formula, symmetry, theory, result
VFe3Ni4, "Cmmm, no. 65", r2SCAN+rVV10, heat of formation -0.1 eV/atom
As2TeSe2, Cmc21, DFT (r2SCAN), high-frequency relative permittivity 10.59